Calculated properties

| Formula | Symmetry | Functional | Remark | Formation enthalpy [eV per atom] |
|---|---|---|---|---|
| Ni2CoIrSi4 | Pm | GGA-PBE | doubtful: it includes the strain energy of another functional's geometry | -0.54 |